Compound	Symmetry	Theory	Result
Sr3Ir2Ga2	Pbcm	r2SCAN	minimum Ir–Ga interatomic distance 2.53 angstrom; minimum Sr–Ga interatomic distance 3.02 angstrom; minimum Sr–Ir interatomic distance 3.06 angstrom
As2 Mg1	P21/c	r²SCAN+rVV10	NN As–As separation 2.42 angstrom; minimum Mg–As interatomic distance 2.57 angstrom
P3 Th2 Y1	Immm	r2SCAN	minimum Y–P interatomic distance 2.87 angstrom; minimum Th–P interatomic distance 2.90 angstrom
Co4 Sn5	P21/m	r2SCAN	minimum Co–Sn interatomic distance 2.48 angstrom
Cr1 Mn1 Rh6	P-6m2	r2SCAN	minimum Cr–Rh interatomic distance 2.65 angstrom; minimum Mn–Rh interatomic distance 2.66 angstrom
Bi1 In2 Sn2	I4/mmm	r²SCAN+rVV10	NN Sn–Sn separation 3.25 angstrom; minimum In–Sn interatomic distance 3.31 angstrom; minimum In–Bi interatomic distance 3.42 angstrom
Li1 Mn1 O9 P3	P212121	r²SCAN+U	minimum P–O interatomic distance 1.48 angstrom; minimum Li–O interatomic distance 2.04 angstrom; minimum Mn–O interatomic distance 2.15 angstrom
ZnNi3B4O10	P1	r²SCAN+U	minimum B–O interatomic distance 1.34 angstrom; minimum Zn–O interatomic distance 1.95 angstrom; minimum Ni–O interatomic distance 2.00 angstrom
Rb2SrI3Br	Immm	r²SCAN+rVV10	minimum Sr–Br interatomic distance 2.92 angstrom; minimum Sr–I interatomic distance 3.13 angstrom; minimum Rb–I interatomic distance 3.55 angstrom
Cu2 S3 Y1	C2/m	r2SCAN	minimum Cu–S interatomic distance 2.26 angstrom; minimum Y–S interatomic distance 2.65 angstrom
Fe1 K1 Np2 S4	Cmcm	r2SCAN	minimum Fe–S interatomic distance 2.35 angstrom; minimum Np–S interatomic distance 2.78 angstrom; minimum K–S interatomic distance 3.14 angstrom
Na2Al2SnO6	P-31m	r2SCAN	minimum Al–O interatomic distance 1.93 angstrom; minimum Sn–O interatomic distance 2.07 angstrom; minimum Na–O interatomic distance 2.42 angstrom
Au2 Ga8 Pd3	Cmmm	r2SCAN	minimum Au–Ga interatomic distance 2.57 angstrom; minimum Pd–Ga interatomic distance 2.60 angstrom
C2 Ga1 Ge1 Hf4	P-6m2	r2SCAN	minimum Hf–C interatomic distance 2.27 angstrom; minimum Hf–Ge interatomic distance 2.86 angstrom; minimum Hf–Ga interatomic distance 2.92 angstrom
SrPdGaGe2	I-4m2	r2SCAN	NN Ge–Ge separation 2.57 angstrom; minimum Ga–Ge interatomic distance 2.58 angstrom; minimum Pd–Ge interatomic distance 2.58 angstrom; minimum Sr–Ge interatomic distance 3.32 angstrom
Ni12Pd2Ge7	P-6	r2SCAN	minimum Ni–Ge interatomic distance 2.28 angstrom; minimum Pd–Ge interatomic distance 2.72 angstrom
Be1 Hg1 Te2	P-4m2	r²SCAN+rVV10	minimum Be–Te interatomic distance 2.49 angstrom; minimum Hg–Te interatomic distance 2.80 angstrom
Fe2 Sn3 Ti3	P-62m	r2SCAN	minimum Ti–Fe interatomic distance 2.67 angstrom; minimum Fe–Sn interatomic distance 2.68 angstrom
Au1 Zn5	Cm	r2SCAN	NN Zn–Zn separation 2.63 angstrom; minimum Au–Zn interatomic distance 2.67 angstrom
Pa1 Pu1 S3	Pnma	r2SCAN	minimum Pa–S interatomic distance 2.76 angstrom; minimum Pu–S interatomic distance 2.81 angstrom
C15H14BrCuN3O2	P-1	r²SCAN+rVV10	minimum N–H interatomic distance 1.03 angstrom; minimum H–C interatomic distance 1.08 angstrom; minimum C–O interatomic distance 1.25 angstrom; minimum N–C interatomic distance 1.31 angstrom; NN C–C separation 1.38 angstrom; minimum N–Cu interatomic distance 1.91 angstrom
BaAs	C2/m	r²SCAN+rVV10	NN As–As separation 2.49 angstrom; minimum Ba–As interatomic distance 3.26 angstrom
B3 Ca1 H1 O6	Pna21	r2SCAN	minimum H–O interatomic distance 0.97 angstrom; minimum B–O interatomic distance 1.37 angstrom; minimum Ca–O interatomic distance 2.33 angstrom
Co2 Y4 Zn3	P2/m	r2SCAN	NN Co–Co separation 2.28 angstrom; minimum Y–Co interatomic distance 2.69 angstrom; minimum Co–Zn interatomic distance 2.75 angstrom; NN Zn–Zn separation 2.84 angstrom
Ir3 Sb4 Sr2 Zn1	P-4m2	r2SCAN	minimum Ir–Sb interatomic distance 2.63 angstrom; minimum Zn–Sb interatomic distance 2.71 angstrom; minimum Sr–Sb interatomic distance 3.49 angstrom
zirconium	P63/mmc	r2SCAN	NN Zr–Zr separation 3.18 angstrom
Fe1 Nb1 Si2	Pbam	r2SCAN	minimum Fe–Si interatomic distance 2.28 angstrom; NN Si–Si separation 2.33 angstrom; minimum Nb–Si interatomic distance 2.60 angstrom
Ga8 Ni3 Rh2	Cmmm	r2SCAN	minimum Ni–Ga interatomic distance 2.45 angstrom; minimum Rh–Ga interatomic distance 2.45 angstrom
Pd2Pt8In	C2/m	r2SCAN	minimum Pd–Pt interatomic distance 2.74 angstrom; NN Pt–Pt separation 2.75 angstrom; minimum Pt–In interatomic distance 2.78 angstrom
LiMgPdSn-type CrFeCoAl	-	r2SCAN	minimum Cr–Co interatomic distance 2.49 angstrom; minimum Cr–Fe interatomic distance 2.49 angstrom; minimum Fe–Al interatomic distance 2.49 angstrom
SrBiCoRuO6	Pc	r²SCAN+U	minimum Ru–O interatomic distance 1.89 angstrom; minimum Co–O interatomic distance 2.04 angstrom; minimum Bi–O interatomic distance 2.22 angstrom; minimum Sr–O interatomic distance 2.46 angstrom
Br2 Cs4 F1 H1	P2/m	r²SCAN+rVV10	minimum Cs–F interatomic distance 3.06 angstrom; minimum Cs–H interatomic distance 3.15 angstrom; minimum Cs–Br interatomic distance 3.50 angstrom